DFT results

compound & symmetry & functional & result \\
\hline
Cs$_2$BaInBi$_2$ & Pmc2$_1$ & r²SCAN+rVV10 & n(Cs 5p) per atom summed over filled states 5.9; occupied Cs 5p band centre relative to E$_F$ -10.84 eV; n(Ba 5p) per atom summed over filled states 6.0; occupied Ba 5p band centre relative to E$_F$ -14.55 eV; n(In 5s) per atom summed over filled states 1.5; occupied In 5s band centre relative to E$_F$ -5.22 eV \\
EuSbF$_8$ & P2$_1$/m & HSE06 & calculated smallest valence-to-conduction band separation at the same k-point 4.64 eV \\
Ga₂TeSeS & Cc & r²SCAN+rVV10 & single-crystal elastic constant C11 62.9 GPa; single-crystal elastic constant C12 18.0 GPa; single-crystal elastic constant C13 12.0 GPa; single-crystal elastic constant C22 52.8 GPa; single-crystal elastic constant C23 18.5 GPa; single-crystal elastic constant C33 87.5 GPa \\
Ti4NiAg & P4/mmm & r2SCAN & volume 15.8 Å3/atom \\